First-principles data

CaNbRh₂ intermetallic (P4/mmm) by r2SCAN => lattice parameter along the a axis 3.173 Å, lattice parameter c 7.302 Å, crystal density 7.651 g/cc, mean nearest-neighbour (NN) spacing 2.789 Å, min. internuclear distance 2.671 Å
Cd₂OSe (I4̄2d), bismuth at the cadmium position (Bi_{Cd}), 1 in every 16 substituted by r2SCAN => lattice parameter along the a axis 5.632 Å, lattice parameter c 11.08 Å, average nearest-neighbor distance at the 2-coordinate dopant site 2.334 Å, volume change per atom 1.862 %